Computed values

Crystal, Space group, System, Theory, Remark, Result
gas-phase TeH⁺ production via e⁻ + TeH(SH) → TeH⁺ + SH + 2e⁻, -, -, B2GP-PLYP-D3(BJ)//ωB97X-D3(BJ), not checked against measurements, "Eth (thermochemical, 0 K) 11.04 eV"
aqueous W-O scission with HF as the etching species (WO2(OH)-OWO2OH cluster for WO3), -, "3 added explicit waters, c(etchant) = 1 mol/L, via initial addition of the new group to the metal", PBE0-D3(BJ)/SMD//B3LYP-D4, "this method missed its lab check; the change with temperature is unreliable; the metal has fewer neighbors than in many solids, so may react far more easily than its film; the metal may hold too few waters; ωB97M-V's barriers on metals are below measured ones; forms with a further bridge, which can be much lower, were left out", "log10 k (Eyring, per bond, k in s⁻¹, 80 °C, 1 M etchant) 6.7"
4H-SiC, P63mc, "interstitial W, net spin 1 μB at charge +3 and 0 μB at charge +2", HSE06 hybrid DFT, such energies were too low in their lab check, "vertical emission energy for radiative capture of an electron by the defect in charge state +3 2.13 eV; vertical photoionisation energy for electron release from charge state +2 2.92 eV; vertical transition energy for radiative hole capture, initial charge state +2 0.22 eV; vertical photoionisation energy for hole release from charge state +3 1.01 eV"
amorphous oxide of Ga and Zn in the atomic ratio 1:5, -, "O atom (of a hydroxyl; neighbours Zn at 2.02 Å (which has 4 O), Zn at 2.11 Å (5 O), Zn at 2.12 Å (4 O); H at 0.968 Å; 0.97 Å from the defect) at interstitial H (charge +1; as a hydroxyl; nearest metals Zn at 2.3 Å, Zn at 2.4 Å, Zn at 2.5 Å, Zn at 2.7 Å and Zn at 2.7 Å)", r2SCAN meta-GGA, such values missed their lab check; a learned potential made the glass; includes a lasting rearrangement of the glass, NQCC C_Q for ¹⁷O -6.28 MHz; quadrupolar asymmetry parameter ηQ 0.56
SiCl3N(CH3)2 on Si-terminated CoSi2(111), -, -, detailed balance with unit sticking on rev-vdW-DF2, this method missed its lab check on binding energies, base-10 logarithm of the desorption rate constant in s⁻¹ at 200 °C 11.5; base-10 logarithm of the desorption rate constant in s⁻¹ at 300 °C 12.5; base-10 logarithm of the desorption rate constant in s⁻¹ at 400 °C 13.2
clean Si0.25Ge0.75(001)-2×1, -, "band of the Si-H stretch of SiH3 bonded to Si (one mode per cell) at the reacting site after the step SiH4(g) → SiH3* + H* (at the two atoms of one dimer (bare Si and bare Si)), 2.5 nm² cell", DFT (PBEsol), the product may have lower forms, mean length of the bonds involved in the stretch 1.500 Å
tungsten (W), Im-3m, Y_W, r²SCAN + defect scattering theory, spin-orbit coupling would change it, specific residual resistivity (dilute limit) 4.51 μΩ cm per at.%
zinc blende GaN, -, stress-free, DFT (PBEsol), the same calculation in HSE06 missed its lab check, calculated band gap 1.72 eV
[CeF2(H2O)6]2+ in water, -, "CN 8 dodecahedron, mult. = 1", B3LYP-D4/C-PCM with no outer waters, -, bond distance d(O–H) for the H with the most positive atomic charge 0.972 Å; E_ZPE 385.8 kJ/mol; Ce coordination number 8
gaseous SnMe3(OAc), -, name: (acetato)trimethyltin, ωB97M-V//ωB97X-D3(BJ), not checked against measurements; the ion is at best metastable, adiabatic electron affinity (AEA) for forming the rearranged anion -0.07 eV; vertical electron detachment energy of the rearranged anion 1.90 eV
commensurately strained Al0.25Ga0.75N on (0001) GaN, -, N atom (bonded to 1 Al at 1.91 Å and 3 Ga at 1.95 Å; 5.1 Å from the defect's centre; 4.2 Å into the Al0.25Ga0.75N from the interface at the N face (000-1) of GaN) at an N vacancy (charge +1; 0.9 Å into the GaN from the interface at the N face (000-1) of GaN) in a stack, PBEsol ΔSCF on HSE06 geometries, atoms' shifts narrowly missed their lab check; one small model of the interface; the alloy is an ordered stand-in, N 1s binding energy shift with respect to the same atom without the defect 0.34 eV; initial-state contribution to the N 1s core-level shift relative to the same atom without the defect 0.38 eV; final-state (screening) contribution to the N 1s binding energy shift relative to the same atom in the defect-free structure -0.04 eV
Si-terminated C54 TiSi2(010) with one adsorbed N atom per cell, -, "cut with its top layer 0.72 Å above the next (Ti) layer, 163 Å² surface cell, with a the shortest axis and c the longest", r²SCAN + Boltzmann transport, this method missed its lab check on pure metals; the bare face reconstructs in this cell, "diffuse scattering fraction 1 - p (0 for specular scattering) 0.659; one surface's contribution to (ρ − ρ0)d in a thick film, averaged over all current directions 12.75 μΩ cm nm; Δρ·d per surface, thick-film limit, I ∥ [100] 11.03 μΩ cm nm; Δρ·d per surface, thick-film limit, I ∥ [001] 14.51 μΩ cm nm; diffuse scattering cross section per defect 36.9 Å²; Δ(ρt)/nd with nd in nm⁻² (clean surface as reference) 7.15 μΩ cm nm"
isolated neutral C–Mn atom pair, -, "lowest electronic state found, positive when Mn carries the partial positive charge", scalar-relativistic r²SCAN, -, dipole moment function μ(R) at R = 0.1 Å -1.01 D; dipole moment function μ(R) at R = 0.125 Å -1.29 D; dipole moment function μ(R) at R = 0.15 Å -1.41 D; dipole moment function μ(R) at R = 0.2 Å -1.47 D; dipole moment function μ(R) at R = 0.25 Å -1.57 D; dipole moment function μ(R) at R = 0.3 Å -1.86 D
In2O3 (amorphous), -, "In atom (bonded to 6 O; 3.77 Å from the defect) at an O vacancy (charge +2; the missing O was bonded to 4 In; nearest metals In at 2.2 Å, In at 2.5 Å, In at 2.9 Å, In at 3.0 Å and In at 3.6 Å)", HSE06 on r²SCAN geometries, "such values missed their lab check, which had only other elements; a learned potential made the glass", ¹¹⁵In nuclear quadrupole coupling constant (C_Q) 150 MHz
CH3NHCH2CH* → CH3NCH2CH* + H* on Ni/Si-terminated NiSi(111), -, -, harmonic transition-state theory on rev-vdW-DF2, "this method missed its lab check on barriers; the surface itself rearranges; the barrier may be far too high, as the path may not begin at the reactant's lowest pose", "log10 of the forward rate coefficient in s⁻¹ at 200 °C 4.9; log10 of the forward rate coefficient in s⁻¹ at 300 °C 6.3; log10 of the forward rate coefficient in s⁻¹ at 400 °C 7.3; log10 kb (s⁻¹ per site, unit coverages) at 300 °C 0.6"
m-zirconium dioxide, -, "Cu_Zr, charge-state-specific ground-state geometry", HSE06 hybrid DFT, the supercell may bias an open shell's anisotropy; not checked against measurements, ε(-2/-3) − E_VBM at ΔV/V = -1.5% (hydrostatic) 4.279 eV; ε(-2/-3) − E_VBM at ΔV/V = +1.5% (hydrostatic) 4.075 eV; thermodynamic transition level ε(-2/-3) relative to the valence band maximum under -2% biaxial strain in the (001) plane 4.372 eV; thermodynamic transition level ε(-2/-3) relative to the valence band maximum under +2% biaxial strain in the (001) plane 3.950 eV; (-2/-3) charge transition level above the VBM at -1% strain under uniaxial stress along [100] 4.249 eV; (-2/-3) charge transition level above the VBM at +1% strain under uniaxial stress along [100] 4.086 eV